Simulation summary

We ran rev-vdW-DF2 on the band of the Si-O stretch of OH bonded to Si (2 modes per cell) at the reacting site after the step Ge-O-H* + Hf(NMe2)4 → Ge-O-Hf(NMe2)3* + HNMe2 (earlier: GeCl4 binds at O-H and loses Cl as HCl, then H2O replaces the grafted group's Cl with OH, releasing HCl (three times)) on hydroxylated α-cristobalite SiO2(101) (single silanols, 4.9 OH/nm²) (A_cell = 1.6 nm²) (remark: the product may have lower forms) and found that its d_avg of the bonds involved in the stretching mode is 1.632 Å.